DFT results

Calculations on Mg$_5$AlIn in C2/m with PET-MAD-S 1.6 (machine-learned potential) yield an energy of formation of -0.06 eV/atom.

Calculations on neutral $\mathrm{V_{N}}$ in WTiN$_2$ in P-3m1 (36-atom host supercell, chemical potentials taken from the elemental phases) with PET-MAD-S 1.6 (machine-learned potential) yield a defect formation energy of 2.84 eV.

Calculations on WMoSi$_4$(110) in Imma (3.9 Å thick layer) with DFT-PBEsol yield a mean distance to the nearest neighbour of 2.404 Å, a distance between the film's outermost nuclei of 3.723 Å and a shortest distance between two atoms of 2.334 Å.

With HSEsol, we obtain for neutral $\mathrm{V_{P}}$ in In$_2$PAs in P3m1 (36-atom simulation cell) a calculated widest gap near the Fermi level of 0.710 eV, a net spin moment of the cell of 1 μB and a largest spin moment on one atom of 0.046 μB.